amorphous-phase InGaZnO4, In atom (neighbours O at 2.03, 2.13, 2.17 and 2.21 Å; H at 1.78 Å; nearest metal Zn at 3.01 Å; 1.78 Å from the defect) at an O vacancy holding one H (charge +1; as H on metal; the missing O was bonded to 3 In; nearest metals In at 2.0 Å, In at 2.1 Å, In at 2.3 Å, Zn at 3.1 Å and In at 3.1 Å) by HSE06 on r2SCAN geometries (remark: such values missed their lab check, which had only other elements; a learned potential made the glass) -> ¹¹⁵In nuclear quadrupole coupling constant (C_Q) 415 MHz, quadrupole asymmetry parameter η 0.83